Compound & System & Theory & Remark & Adsorption free energy in the harmonic approximation at 200 °C and 10 Pa [eV] & Adsorption free energy in the harmonic approximation at 300 °C and 10 Pa [eV] & Adsorption free energy in the harmonic approximation at 400 °C and 10 Pa [eV] \\
\hline
adsorbed CH$_2$CCHC(CH$_2$)OH on Mo(111) & - & optB88-vdW//rev-vdW-DF2 & the same calculation in rev-vdW-DF2 missed its lab check on binding energies & -2.34 & -2.02 & -1.71 \\
C(CH$_3$)CH$_2$CH$_2$CH$_2$CH ring adsorbed on Al/Sc-terminated Al$_3$Sc(111) & - & optB88-vdW//rev-vdW-DF2 & the same calculation in rev-vdW-DF2 missed its lab check on binding energies & 0.52 & 0.77 & 1.01 \\
WBr4 adsorbed on Si-terminated tetragonal WSi2(112) & - & r²SCAN+rVV10//rev-vdW-DF2 & the same calculation in rev-vdW-DF2 missed its lab check on binding energies; the surface itself rearranges & -1.62 & -1.33 & -1.04 \\
[AlF(CH$_3$CH(CH$_2$)CH$_3$)2] adsorbed on Al$_3$Ta(110) terminated by a layer of Al atoms & - & rev-vdW-DF2 & this method missed its lab check on binding energies & -0.43 & -0.12 & 0.19 \\
AlCl3 adsorbed on Ir(111) & - & rev-vdW-DF2 & this method missed its lab check on binding energies & -0.78 & -0.52 & -0.27 \\
SiCl3N(CH3)2 adsorbed on Si-terminated NbSi2(10-12) & - & rev-vdW-DF2 & this method missed its lab check on binding energies & 0.66 & 0.93 & 1.20 \\
adsorbed TiBr$_4$ on N/Ti-terminated TiN(100) & - & rev-vdW-DF2 & this method missed its lab check on binding energies & -2.35 & -2.07 & -1.79 \\
CH$_3$OH adspecies on the Si termination of TaSi$_2$(10$\bar{1}$2) & - & r²SCAN+rVV10//rev-vdW-DF2 & the same calculation in rev-vdW-DF2 missed its lab check on binding energies & 0.54 & 0.78 & 1.02 \\
adsorbed CH$_2$CHCCH on Cu(111) & - & optB88-vdW//rev-vdW-DF2 & the same calculation in rev-vdW-DF2 missed its lab check on binding energies & -0.01 & 0.27 & 0.54 \\
CoI2 adsorbed on Co(0001) & - & RPBE//rev-vdW-DF2 & the same calculation in rev-vdW-DF2 missed its lab check on binding energies & -1.16 & -0.89 & -0.62 \\
CH$_3$ adspecies on the Al termination of RuAl(100) & - & RPBE//rev-vdW-DF2 & the same calculation in rev-vdW-DF2 missed its lab check on binding energies & -0.87 & -0.65 & -0.43 \\
Si-terminated C49-TiSi$_2$(021) slab (cell edges a < c < b) with adsorbed CH$_3$CCH & - & RPBE//rev-vdW-DF2 & the same calculation in rev-vdW-DF2 missed its lab check on binding energies & -0.04 & 0.24 & 0.51 \\
cyclic C(CH$_2$CH$_3$)CH$_2$CH$_2$CH$_2$CH adsorbed on Si-terminated CoSi$_2$(111) & - & rev-vdW-DF2 & this method missed its lab check on binding energies & 0.55 & 0.80 & 1.06 \\
SiI$_3$N(CH$_3$)$_2$(ads) on Si-terminated MoSi$_2$(112), tetragonal phase & - & rev-vdW-DF2 & this method missed its lab check on binding energies & 0.36 & 0.67 & 0.97 \\
NH$_3$ bound to the Si-terminated (210) face of TiSi (unit cell with b < c < a) & - & rev-vdW-DF2 & this method missed its lab check on binding energies & -0.07 & 0.15 & 0.36 \\
HCN adsorbed on Sc/Si-terminated ScSi(010) (axes c < a < b) & - & RPBE//rev-vdW-DF2 & the same calculation in rev-vdW-DF2 missed its lab check on binding energies & -0.10 & 0.15 & 0.39 \\
AlH(CH$_3$)Br adsorbate on Al-terminated γ-TiAl (110) & - & RPBE//rev-vdW-DF2 & the same calculation in rev-vdW-DF2 missed its lab check on binding energies; some starts fell apart, so it may be short-lived & 0.15 & 0.42 & 0.69 \\
PF$_3$ adspecies on the Si termination of Mo$_3$Si(110) & - & r²SCAN+rVV10//rev-vdW-DF2 & the same calculation in rev-vdW-DF2 missed its lab check on binding energies & -0.40 & -0.16 & 0.09 \\
CH3CHCHCCH adsorbed on Al/Ir-terminated IrAl(110) & - & RPBE//rev-vdW-DF2 & the same calculation in rev-vdW-DF2 missed its lab check on binding energies & 0.01 & 0.33 & 0.65 \\
atomic chlorine adsorbed on NiAl(110) exposing both Al and Ni atoms & - & r²SCAN+rVV10//rev-vdW-DF2 & the same calculation in rev-vdW-DF2 missed its lab check on binding energies & -2.48 & -2.28 & -2.08 \\
CH3OH adsorbed on Si-terminated MnP-type RhSi(011) (axes b < a < c) & - & r²SCAN+rVV10//rev-vdW-DF2 & the same calculation in rev-vdW-DF2 missed its lab check on binding energies & 0.16 & 0.40 & 0.63 \\
Hacac adsorbed on Si-terminated PtSi(011) (axes b < a < c) & Hacac: acetylacetone (enol) & r²SCAN+rVV10//rev-vdW-DF2 & the same calculation in rev-vdW-DF2 missed its lab check on binding energies & -0.94 & -0.65 & -0.36 \\
AlCl2F adsorbed on Al/Rh-terminated RhAl(110) & - & r²SCAN+rVV10//rev-vdW-DF2 & the same calculation in rev-vdW-DF2 missed its lab check on binding energies; some starts fell apart, so it may be short-lived & -0.98 & -0.72 & -0.46 \\
SiH$_3$N(CH$_3$)$_2$ adspecies on the Si termination of NiSi$_2$(111) & - & optB88-vdW//rev-vdW-DF2 & the same calculation in rev-vdW-DF2 missed its lab check on binding energies & 0.45 & 0.72 & 1.00 \\
adsorbed HN(CH$_3$)$_2$ species on the N-terminated (10$\bar{1}$1) facet of ε-phase TaN & - & r²SCAN+rVV10//rev-vdW-DF2 & the same calculation in rev-vdW-DF2 missed its lab check on binding energies & -0.79 & -0.54 & -0.29 \\
MoCl3 adsorbed on Mo/N-terminated β-Mo2N(001) & - & rev-vdW-DF2 & this method missed its lab check on binding energies; some starts fell apart, so it may be short-lived & -3.83 & -3.53 & -3.24 \\
Si-terminated IrSi(011) slab (axes b < a < c) carrying adsorbed HCHO & - & RPBE//rev-vdW-DF2 & the same calculation in rev-vdW-DF2 missed its lab check on binding energies & 0.16 & 0.42 & 0.68 \\
adsorbed WOF$_3$ on W(110) & - & RPBE//rev-vdW-DF2 & the same calculation in rev-vdW-DF2 missed its lab check on binding energies & -1.76 & -1.46 & -1.15 \\
C2H4 adsorbed on Al/Co-terminated CoAl(110) & - & rev-vdW-DF2 & this method missed its lab check on binding energies & -0.16 & 0.09 & 0.35 \\
cyclo[C(CO)CHCHCHCH] adsorbed on Rh(211) & - & optB88-vdW//rev-vdW-DF2 & the same calculation in rev-vdW-DF2 missed its lab check on binding energies & -2.13 & -1.82 & -1.51 \\
cyclo[CH$_2$CH$_2$CH$_2$CH$_2$CH$_2$CH$_2$CH$_2$CH$_2$]* on Ru(0001) & - & rev-vdW-DF2 & this method missed its lab check on binding energies & 0.35 & 0.60 & 0.86 \\
adsorbed CH$_3$I on Ni(111) & - & r²SCAN+rVV10//rev-vdW-DF2 & the same calculation in rev-vdW-DF2 missed its lab check on binding energies & 0.06 & 0.27 & 0.49 \\